Q: What does r²SCAN give for La<sub>3</sub>BeScS<sub>7</sub> in P6<sub>3</sub>?
A: The self-trapped hole level depth is 0.80 eV and the energy gain upon hole self-trapping is 0.05 eV.

Q: What does r²SCAN give for Sn<sub>6</sub>SiO<sub>8</sub> in F-43m?
A: The self-trapped hole level depth is 0.55 eV and the energy gain upon hole self-trapping is 0.112 eV.